DFT results

According to r²SCAN shifted to the HSE06 gap+SOC, CsRb2At3 [P-3m1] has a direct optical absorption onset E_onset at 1 μm⁻¹ of 3.19 eV, a calculated onset–gap separation (E_onset − E_gap) of 0.02 eV, a direct optical absorption onset E_onset at 10 μm⁻¹ of 4.31 eV, a coefficient of direct absorption for 589 nm light of 0.00 per μm and a η_max of an ideal 0.5 μm thick solar cell (direct transitions only) of 2.8 %.
According to r²SCAN, ScMnPt2 [P4/mmm] has a volume per atom of 15.9 Å3/atom.